Simulation summary

Si (Fd-3m), As substituting for Si at the 30° Shockley partial, Burgers vector 1/6⟨112⟩, line along ⟨110⟩, glide plane (111), core structure: glide set, with its core atoms paired along the line, one defect per 15.4 Å of line / DFT (r2SCAN) (remark: this method missed its lab check) / binding energy to the dislocation (positive if they attract, charge +1) 0.11 eV
GaAs (F-43m), copper on the gallium sublattice at the As-core 30° Shockley partial dislocation, Burgers vector 1/6⟨112⟩, line along ⟨110⟩, glide plane (111), core structure: glide set, with its core atoms paired along the line, one defect per 16.0 Å of line / DFT (r2SCAN) (remark: this method missed its lab check in Si; includes the potential of a charged line, which depends on the cell) / binding energy to the dislocation (positive if they attract, Fermi level 0.1 eV above the valence band) 0.84 eV / binding energy to the dislocation (positive if they attract, Fermi level 0.65 eV above the valence band) 0.63 eV
SiC (P6_3mc), substitutional In on the Si site at the C core of the basal 90° Shockley partial dislocation, 4H polytype, Burgers vector 1/3⟨1-100⟩, line along ⟨11-20⟩, glide plane (0001), core structure: glide set, with the double-period reconstruction, one defect per 12.3 Å of line / HSE06 on r2SCAN geometries (remark: the same calculation in r2SCAN missed its lab check in Si) / binding energy to the dislocation (positive if they attract, Fermi level 0.49 eV above the valence band) 1.36 eV / binding energy to the dislocation (positive if they attract, Fermi level 2.91 eV above the valence band) 1.14 eV
Mo (Im-3m), germanium replacing molybdenum at the 71-degree mixed (1/2)⟨111⟩ dislocation, Burgers vector 1/2⟨111⟩, line along ⟨111⟩, glide plane (110), one defect per 8.1 Å of line / RPBE on PBEsol geometries (remark: the same calculation in r2SCAN missed its lab check in other metals) / binding energy to the dislocation (positive if they attract) 0.83 eV